DFT results

TiNbCu2 in P2/m, #10, (001)-oriented surface, 8.8 Å film by DFT-PBEsol => mean distance to the nearest neighbour 2.636 Å, distance between the film's outermost nuclei 6.589 Å, shortest distance between two atoms 2.616 Å
HfZrSSe3 in Pm, #6, freestanding sheet, 1 layer by PBE+D3(BJ) => mean distance to the nearest neighbour 2.606 Å, height between the outermost atoms 3.211 Å, lattice constant a 3.718 Å, lattice constant b 6.423 Å
antimony trisulfide in R-3m, #166, freestanding sheet, 2 layers by r2SCAN+D3(BJ) => mean distance to the nearest neighbour 2.701 Å, height between the outermost atoms 15.78 Å, mean spacing of the layers 9.299 Å
ZrTiSi4 in Amm2, (010) surface, 5.4 Å film by DFT-PBEsol => mean distance to the nearest neighbour 2.510 Å, distance between the film's outermost nuclei 3.881 Å, shortest distance between two atoms 2.384 Å
TiPdSi2 in Pmn2_1, #31, (010)-oriented surface, 17.2 Å film by DFT-PBEsol => mean distance to the nearest neighbour 2.503 Å, distance between the film's outermost nuclei 15.60 Å, shortest distance between two atoms 2.404 Å
InBNSb in R3m, #160, (11-20)-oriented surface, 7.2 Å film by DFT-PBEsol => mean distance to the nearest neighbour 1.830 Å, distance between the film's outermost nuclei 5.920 Å, shortest distance between two atoms 1.356 Å
1T-tantalum disulfide, freestanding sheet, 2 layers by PBE+D3(BJ) => mean distance to the nearest neighbour 2.469 Å, height between the outermost atoms 8.887 Å, mean spacing of the layers 5.791 Å
CdHgTe2 in R3m, #160, (11-20)-oriented surface, 4.6 Å film by DFT-PBEsol => mean distance to the nearest neighbour 2.743 Å, distance between the film's outermost nuclei 2.837 Å, shortest distance between two atoms 2.742 Å
InAl4Sb5 in R3m, #160, (11-20)-oriented surface, 8.9 Å film by DFT-PBE => mean distance to the nearest neighbour 2.702 Å, distance between the film's outermost nuclei 7.817 Å, shortest distance between two atoms 2.672 Å
TaRuO4 in Cmmm, #65, (100)-oriented surface, 9.6 Å film by DFT (LDA) => mean distance to the nearest neighbour 1.932 Å, distance between the film's outermost nuclei 8.790 Å, shortest distance between two atoms 1.829 Å
PbSn in Pmma, #51, (100)-oriented surface, 11.9 Å film by DFT-PBEsol => mean distance to the nearest neighbour 2.891 Å, distance between the film's outermost nuclei 10.08 Å, shortest distance between two atoms 2.841 Å
Nb2AsP in Imm2, #44, (010)-oriented surface, 5.1 Å film by DFT-PBEsol => mean distance to the nearest neighbour 2.497 Å, distance between the film's outermost nuclei 3.402 Å, shortest distance between two atoms 2.443 Å